Crystal & Case & Method & Remark & ⁶⁷Zn NMR quadrupolar coupling parameter C_Q [MHz] & EFG asymmetry parameter η \\
\hline
InGaZnO₄ in a low-density amorphous state at 5.24 g/cm³ & Zn atom (bonded to 4 O at 1.88 to 2.21 Å), no defects, quench #2 & DFT (r2SCAN) & such values missed their lab check; a learned potential made the glass; the sign means little, as η is near 1 & 31.1 & 0.98 \\